## gaseous AlBr3(thf), name: tribromo(tetrahydrofuran)aluminium
ωB97X-D3(BJ) results
smallest aluminum–bromine internuclear separation (central atom to ligand): 2.260 Å
maximum centre-to-ligand Al–Br distance: 2.276 Å
d(Al–O): 1.884 Å
smallest angle subtended at aluminum by two bonded bromine atoms: 115 °
θ$_{max}$(Br–Al–Br): 117 °
Br-Al-O bond angle (min.): 100 °

## gaseous AlBr3(py)⁺, doublet, cation of: tribromo(pyridine)aluminium
ωB97X-D3(BJ) results
smallest aluminum–bromine internuclear separation (central atom to ligand): 2.203 Å
maximum centre-to-ligand Al–Br distance: 2.333 Å
d(Al–N): 1.916 Å
smallest angle subtended at aluminum by two bonded bromine atoms: 76 °
θ$_{max}$(Br–Al–Br): 122 °
Br-Al-N bond angle (min.): 109 °